CaZrN2 [R-3m], P2/m order with 50% unlike pairs; HSE (remark: doubtful: it includes the strain energy of another functional's geometry); total-energy difference E − E(ordered R-3m): 0.005 meV atom⁻¹
Ba2Ag2ZrSe4S [Cm]; MS0; effective mass of electrons: 0.53 m₀
Co3Pt2PdNi2 [Pmmm], uniaxial [001] strain of +2.4%; MACE-MPA-0 (machine-learned potential); strain energy: 4.240 meV atom⁻¹; σ (uniaxial, tension positive): 4.430 GPa
AgIn2BiSe2 [I-4m2]; r²SCAN; average volume per atom: 31.4 Å³ per atom